YPtAg [#63] was studied in r²SCAN (remark: metallic, and in good metals electrons carry most of the heat), where its Wiedemann–Franz estimate of κ_e at T = 300 K equals 48 W/m·K, its Pugh's ratio B/G equals 3.21, its longitudinal speed of sound equals 3.83 km/s, its v_t equals 1.80 km/s, its average sound speed v_avg equals 2.02 km/s, its Θ_D equals 221 K and its κ_L,min equals 0.55 W/m·K.
Within r²SCAN, Hf₄CuZn [#123] (remark: metallic, and in good metals electrons carry most of the heat) is found to have a Wiedemann–Franz estimate of κ_e at T = 300 K of 17 W/m·K, a Pugh's ratio B/G of 1.98, a longitudinal speed of sound of 4.10 km/s, a v_t of 2.25 km/s, an average sound speed v_avg of 2.51 km/s, a Θ_D of 280 K and a κ_L,min of 0.67 W/m·K.
Within r²SCAN, CaLa₂PtAl₃Ge₂ [#38] (remark: metallic, and in good metals electrons carry most of the heat) is found to have a Wiedemann–Franz estimate of κ_e at T = 300 K of 5.6 W/m·K, a Pugh's ratio B/G of 1.87, a longitudinal speed of sound of 4.54 km/s, a v_t of 2.54 km/s, an average sound speed v_avg of 2.83 km/s, a Θ_D of 300 K and a κ_L,min of 0.68 W/m·K.
PdAu₇ [#225] was studied in r²SCAN (remark: metallic, and in good metals electrons carry most of the heat), where its Wiedemann–Franz estimate of κ_e at T = 300 K equals 210 W/m·K, its Pugh's ratio B/G equals 6.26, its longitudinal speed of sound equals 3.27 km/s, its v_t equals 1.19 km/s, its average sound speed v_avg equals 1.35 km/s, its Θ_D equals 155 K and its κ_L,min equals 0.47 W/m·K.